HSE06@PBE gives low kalsilite (AlKO₄Si) a calculated band-gap energy of 6.37 eV.
GW (G0W0 from PBE) predicts that AlO₄Ta in #115 has a calculated band-gap energy of 4.72 eV.